crystal & space group & case & method & remark & ω_max(Γ) [cm-1] \\
\hline
cubic CaLaAuZn & F-43m & - & SOGGA & without LO-TO splitting & 177 \\
Sn3AsO4F3 & R3 & - & PBEsol & without LO-TO splitting & 808 \\
chalcopyrite-type ZnSnSb2 & - & biaxial ε∥ = +0.75%, (110) plane & r²SCAN & without LO-TO splitting & 195 \\
K3Ag2AuCl6 & C2/m & - & r²SCAN & without LO-TO splitting & 336 \\
cubic CoW & Pm-3m & keeping the CoFe lattice & r²SCAN & without LO-TO splitting & 278 \\
triclinic BaCuAgGeS3Se & P1 & - & PBEsol & without LO-TO splitting & 379 \\
SnSi5C6 & P3m1 & -2.4% biaxial strain in the (0001) plane & r²SCAN & without LO-TO splitting & 970 \\
orthorhombic TaZrWSi6 & Fmm2 & - & PBEsol & without LO-TO splitting & 372 \\
Au2MgSiS4 & Pmn21 & - & PBEsol & without LO-TO splitting & 514 \\
trigonal Mg3Zn3S4Te2 & P3m1 & - & PBEsol & without LO-TO splitting & 382 \\
In2GaAlP3Sb & Cm & - & LDA & without LO-TO splitting & 390 \\
cubic Rb2AuCl & Fm-3m & - & LDA & without LO-TO splitting & 103 \\